Simulation summary

| crystal | symmetry | case | theory | result |
|---|---|---|---|---|
| triclinic silver ditungstate | P-1, triclinic | vanadium substitutional on W (5-fold site), sublattice concentration 1/8 | r2SCAN meta-GGA | lattice constant a 6.008 Å; lattice parameter b 7.054 Å; unit-cell parameter c 7.492 Å; average bond length at the dopant site (5 nearest neighbors) 1.846 Å; relative change in volume per atom -1.839 % |
| FeCoAu4 | Pm | - | DFT (PBEsol) | lattice constant a 3.785 Å; lattice parameter b 4.055 Å; unit-cell parameter c 6.268 Å; mass density 16.35 g/cm³; nearest-neighbor distance averaged over all atoms 2.626 Å; average bond length from Au to its 12 closest atoms 2.805 Å |
| monoclinic Hg3Zn2Se5 | Cm, monoclinic | Li_Hg (site 2 of 3), sublattice concentration 1/9 | r2SCAN meta-GGA | lattice constant a 13.92 Å; lattice parameter b 4.148 Å; unit-cell parameter c 10.29 Å; average bond length at the dopant site (4 nearest neighbors) 2.513 Å; relative change in volume per atom -1.984 % |
| orthorhombic sodium chloride | Immm, orthorhombic | (110) biaxial strain, ε∥ = +0.75% | DFT (PBEsol) | lattice constant a 3.926 Å; lattice parameter b 3.997 Å; unit-cell parameter c 5.653 Å |
| tetragonal Nb3Ni2 | I4/mmm, tetragonal | - | r2SCAN meta-GGA | lattice constant a 3.204 Å; unit-cell parameter c 14.70 Å; mass density 8.717 g/cm³; nearest-neighbor distance averaged over all atoms 2.658 Å; shortest interatomic distance d_min 2.613 Å |
| tetragonal Ti4Ag3 | I4/mmm, tetragonal | - | r2SCAN meta-GGA | lattice constant a 2.900 Å; unit-cell parameter c 28.46 Å; mass density 7.144 g/cm³; nearest-neighbor distance averaged over all atoms 2.835 Å; shortest interatomic distance d_min 2.787 Å |
| tetragonal Cd4AsSe2I | I-42m, tetragonal | - | HSE06 hybrid DFT | lattice constant a 6.298 Å; unit-cell parameter c 12.64 Å; mass density 5.360 g/cm³; nearest-neighbor distance averaged over all atoms 2.654 Å; shortest interatomic distance d_min 2.566 Å |
| Sb2Te3 | - | sheet | r2SCAN meta-GGA | lattice constant a 4.291 Å; distance between the outermost atomic planes 7.373 Å |
| tetragonal Pd4Zn2SnGe | P4/mmm, tetragonal | - | r2SCAN meta-GGA | lattice constant a 4.363 Å; unit-cell parameter c 6.420 Å |
| scheelite-type CaMoO4 | I41/a | N substituting for O, 12.5% N | r2SCAN meta-GGA | lattice constant a 5.256 Å; unit-cell parameter c 11.49 Å; d_avg (doped site to nearest atom) 1.840 Å; relative change in volume per atom 1.626 % |
| orthorhombic In6P2As3Sb | Pmm2, orthorhombic | Ge_As (site 1 of 2), sublattice concentration 1/6 | r2SCAN meta-GGA | lattice constant a 4.301 Å; lattice parameter b 12.93 Å; unit-cell parameter c 6.161 Å; average bond length at the dopant site (4 nearest neighbors) 2.614 Å; relative change in volume per atom -0.132 % |
| ScPdAuCu | I-4m2 | - | r2SCAN meta-GGA | lattice constant a 3.972 Å; unit-cell parameter c 7.978 Å |
| SrAl3Si | I4mm | - | r2SCAN meta-GGA | lattice constant a 4.456 Å; unit-cell parameter c 10.68 Å |
| cubic Ti4As3 | I-43d, cubic | vanadium substitutional on Ti, sublattice concentration 1/16 | r2SCAN meta-GGA | lattice constant a 7.648 Å; average bond length at the dopant site (9 nearest neighbors) 2.692 Å; relative change in volume per atom -0.558 % |
| monoclinic Hg3Zn3SeTe5 | Pm, monoclinic | Li_Hg (site 2 of 3), sublattice concentration 1/6 | r2SCAN meta-GGA | lattice constant a 6.220 Å; lattice parameter b 4.397 Å; unit-cell parameter c 13.23 Å; average bond length at the dopant site (4 nearest neighbors) 2.673 Å; relative change in volume per atom -1.975 % |
| tetra-auricupride (AuCu) | - | W_Au, sublattice concentration 1/16 | DFT (PBEsol) | lattice constant a 2.809 Å; unit-cell parameter c 3.593 Å; average bond length at the dopant site (12 nearest neighbors) 2.684 Å; relative change in volume per atom -0.164 % |